When SiH₂I₂ adsorbed on a bare InP(110) slab (coverage 0.68 per nm², reacted: split into SiH2I (on In and P) and I (on In), 1 I-Si bond opened) is calculated with ωB97M-V//r2SCAN+rVV10 (remark: the same calculation in r2SCAN+rVV10 missed its lab check; other products may be lower), the ΔE_ads, reactive, from the gas phase (exothermic < 0) is -2.14 eV.
When an O atom (bonded to 1 Ga and 3 Zn at 1.93 to 2.15 Å) in Ga-Zn-O in the amorphous phase (Ga:Zn at. ratio 1:2) (non-defective cell, melt-quench realization 2) is calculated with HSE06 on r2SCAN geometries (remark: such values missed their lab check; a learned potential made the glass), the C_Q (e²qQ/h) of ¹⁷O is 1.58 MHz.
When a free-standing (111) slab, 0.67 nm thick, of iridium (Fm3̄m) (3 atomic planes, ordered array of 7.8 H adatoms per nm² on the upper surface) is calculated with r²SCAN, the relaxed interlayer distance between layers 1 and 2 from the top is 2.179 angstrom and the relaxed interlayer distance between layers 2 and 3 from the top is 2.174 angstrom.
When Mg_C in cubic diamond (carbon) (optimal growth conditions for doping, Mg at -0.03 eV and C at 0.12 eV on a chemical-potential scale where the pure elements are 0) is calculated with r2SCAN with HSE06 band edges (remark: not converged with the cell's size; not checked against measurements), the charge-state +2 formation energy (E_F at the VB maximum) is 10.01 eV, the charge-state +1 formation energy (E_F at the VB maximum) is 9.94 eV, the charge-state 0 formation energy (E_F at the VB maximum) is 11.42 eV, the charge-state -1 formation energy (E_F at the VB maximum) is 13.67 eV and the formation energy with the Fermi level at midgap is 11.02 eV.
When the reaction Mg(C5H5)2(g) → MgC5H5* + C5H5* (dissociative adsorption; MgC5H5 goes to the N atom and C5H5 to the In atom) at two bonded surface atoms (bare In and bare N) on clean InN (101̄0) (1.61 nm² slab cell) is calculated with HSE06-D3(BJ)//r2SCAN+rVV10 (remark: not checked against measurements), the reaction energy with the separated reactants as the zero of energy, to the product is -2.91 eV.
When the first transition state for Si–N bond cleavage in Si(OH)₃-NHSi(CH₃)₃ (SiCN cluster model) by HF in water (3 further explicit waters, etchant at 1 mol/L, associative path; at this point: Si-F forms) is calculated with B3LYP-D4/C-PCM, the distance between the central Si and the leaving N is 1.863 angstrom, the magnitude of the imaginary wavenumber is 183 cm-1, the interatomic distance r(Si-F) for the developing bond is 2.327 angstrom and the angle between the forming bond and the leaving-group bond is 179 deg.
We ran HSE06-D3(BJ)//r2SCAN+rVV10 on the etch step (*O)3SiF + HCl(g) + H2O(g) → (*O)2SiClF + *OH + H2O(g) (HCl breaking the Si-O back bond, with H2O as the proton's relay) on amorphous SiO2 with 4.1 OH per nm² (at the Si that starts bonded to F at 1.58, O at 1.60, O at 1.61 and O at 1.63 Å, whose 1.63 Å bond breaks, 1.45 nm² cell) (remark: r2SCAN+rVV10 missed its lab check on barriers; a lower path may exist; one patch of a glass that a learned potential made; one site of one small amorphous model; the reference surface relaxed to a lower form; the surface is metastable, as it has a lower form) and found that its activation energy from the adsorbed state is 1.11 eV, its E(TS) − E(separated reactants) is 0.16 eV, its reverse barrier height measured from the adsorbed product state is 1.66 eV and its overall activation barrier including desorption (largest uphill energy difference from any state to a later one) is 1.11 eV.
We ran LDA on r2SCAN+rVV10 geometries on an m-HfO₂ (110) slab in vacuum (P21/c, 6 cation layers) (zero adsorbate coverage) (remark: not checked against measurements) and found that its E_surf (mean of both faces) is 1.71 J m-2, its energy measured from that of the bulk P21/c monoclinic structure is 673.2 meV per cation and its magnitude of the vacuum-level offset between the two faces is 0.00 eV.
When the Σ13 (111) twist grain boundary in fcc Rh is calculated with r²SCAN (remark: not checked against measurements; the work of separation may be too high), the work of separation, W_sep is 3.86 J m-2.
We ran r2SCAN+rVV10 on FE-phase HfO₂ (Pca21) with [La] = 6.25% of cation sites, compensating [V_O] = 1.56% of O sites and the dopants filling consecutive cation c-planes one by one (unstressed, Hf₃₀La₂O₆₃ simulation cell, uniform polarization switching through a tetragonal intermediate structure) (remark: the tetragonal structure is distorted) and found that its mean anion displacement between the two polarization states, relative to the cations is 0.558 angstrom and its average dynamical charge per anion along the switching path is -1.94 e.
We ran harmonic transition-state theory on optB88-vdW//rev-vdW-DF2 on NHNH* → 2 NH* on Ru(0001) (remark: the same calculation in rev-vdW-DF2 missed its lab check on barriers) and found that its decadic logarithm of the forward rate coefficient in s⁻¹ at 200 °C is 6.9, its decadic logarithm of the forward rate coefficient in s⁻¹ at 300 °C is 8.0, its decadic logarithm of the forward rate coefficient in s⁻¹ at 400 °C is 8.8, its log10 of the site-normalized backward rate constant in s⁻¹ at unit coverages, 300 °C is -12.2 and its common logarithm of the reaction probability per molecule striking the surface from the gas at 300 °C is 0.0.
We ran CCSD(T)//PBE0-D3(BJ) on the gas-phase reaction Te(NEtMe)2 → Te(NEtMe) + NEtMe (remark: not checked against measurements) and found that its reaction enthalpy for bond cleavage at 298 K is 180.7 kJ/mol.
We ran HSE06 ΔSCF on r2SCAN geometries on an O atom (of a hydroxyl; neighbours Ga at 2.01 Å (which has 5 O), In at 2.21 Å (7 O), In at 2.46 Å (6 O); H at 0.971 Å; 0.97 Å from the defect) at interstitial H (charge -1; as a hydroxyl; nearest metals Ga at 2.7 Å, Zn at 2.7 Å, In at 2.9 Å, In at 2.9 Å and In at 3.1 Å) in a-InGaZnO (In:Ga:Zn = 2:2:1) (remark: a learned potential made the glass; metals trap two of the electrons, and in HSE06 such forms are almost never as stable as charge +1; without the cell's charged background, about 0.2 eV higher per unit of positive charge) and found that its O 1s XPS binding energy shift vs. the mean over O atoms in the defect-free film is 0.85 eV.
We ran ωB97M-V//r2SCAN+rVV10 on AlMe2Cl adsorbed on bare Cu2O(111) (coverage 0.81 per nm², intact) (remark: not checked against measurements; the surface is metastable, as it has a lower form; at best metastable, as a reacted form is lower in r2SCAN+rVV10) and found that its adsorption energy referenced to half a gas-phase [AlMe2Cl]2 molecule is -2.61 eV.
When a free-standing 1.84 nm thick (111) film of CoSi2 (Fm-3m) (18 atomic layers, both faces Si-terminated and cut 0.77 Å above the next Co layer, with 8.2 N atoms/nm² adsorbed in an ordered layer on the top face) is calculated with r²SCAN (remark: the adsorbed layer is unstable against desorbing as molecules), the relaxed interlayer distance between layers 1 and 2 from the top is 0.979 angstrom, the relaxed interlayer distance between layers 2 and 3 from the top is 0.674 angstrom and the relaxed interlayer distance between layers 3 and 4 from the top is 1.577 angstrom.
When the gas-phase dissociative ionization e⁻ + Hf(OMe)4(NHMe2) → Hf(OMe)4⁺ + HNMe2 + 2 e⁻ is calculated with r2SCAN-D4//ωB97X-D3(BJ) (remark: not checked against measurements), the thermodynamic threshold energy at 0 K is 9.51 eV.